Calculated properties

Q: What does r²SCAN+rVV10 give for one CH4 molecule in glassy SiO2 (at one cell's bottleneck, in a ring of 9 Si and 9 O atoms, centred 2.05 Å from the nearest atom of the undisturbed glass, closest contact H to O 1.96 Å) (remark: a learned potential made the glass)?
A: The length of the diffusive jump over the energy barrier is 6.3 angstrom, the max. net displacement of a matrix atom in the diffusion jump is 0.5 angstrom, the ΔE‡ for that one hop from the shallower to the deeper site (coarser settings) is 1.53 eV and the single-hop migration barrier from the deeper site (coarser settings) is 1.91 eV.